[DFT-r2SCAN] amorphous form of InGaZnO4, O atom (bonded to 2 In, 1 Ga and 1 Zn; 3.43 Å from the defect) at an O vacancy holding one H (charge -1; as H on metal; the missing O was bonded to 1 In, 1 Ga and 1 Zn; nearest metals Ga at 1.4 Å, In at 1.7 Å, Zn at 2.2 Å, Zn at 3.3 Å and In at 3.5 Å) (remark: such values missed their lab check; a learned potential made the glass; metals trap two of the electrons, and in HSE06 such forms are almost never as stable as charge +1): ¹⁷O quadrupole coupling constant (C_Q) = 3.68 MHz, ηQ = 0.33